Formula	Symmetry	System	Theory	Remark	Calculated lowest direct band-gap energy E$_{dir}$ [eV]	lab value
CsClF(110) surface	I4/mmm	6.0 Å film	r2SCAN+SOC	-	3.720	-
Sn$_5$STe$_4$(11-20) surface	R-3m	6.6 Å film	HSE06	-	0.588	-
In$_5$PAsSb$_3$(010) surface	Imm2	4.5 Å film	HSE06	-	1.409	-
Ga$_3$Al$_2$Sb$_5$(100) surface	C2	4.8 Å film	r²SCAN	doubtful: the gap is so narrow that the bands may be crossed or inverted	0.273	Al0.4Ga0.6Sb (alloy, F-43m): band gap = 1.16 eV (300 K, cast ingot, p-type 8.6e17 to 2.8e18 cm-3, optical)